DFT results

crystal  space group  case  theory  remark  result
Mg2Al2Se5  P-3m1  -  TM  -  average electron effective mass 0.21 mₑ
PtAg3  Pm-3m  +3.6% shear strain between [001] and [110]  r²SCAN+rVV10  -  calculated VBM–CBM gap 0.00 eV
MgMnPd6  I4mm  -  r²SCAN  -  formation energy per atom -0.43 eV/atom
Al4BAs5  I-4m2  on the lattice of Al4BP5  mTASK  -  reciprocal of the direction-averaged inverse hole effective mass 0.318 mₑ
Ta4Nb7  P-1  -  r²SCAN  -  electronic density of states near the Fermi level (within about 0.4 eV) 1.357 states/eV per atom
LaCoZn6  P4/mmm  -  r²SCAN  not the ground state  K0 77 GPa
Si3H12AlN  R3m  -  AFQMC  -  cohesive energy (E_coh) 3.103 eV/atom
2H-WTe2  P63/mmc  at 1 GPa  DD-RSH-CAM  -  strong-absorption onset (α = 10 μm⁻¹) 1.672 eV; optical reflectance for 589 nm light 41.57 %; refractive index n (λ = 589 nm) 4.376; extinction coefficient at 589 nm 1.027; refractive index n (λ = 193 nm) 1.574; extinction coefficient at 193 nm 2.459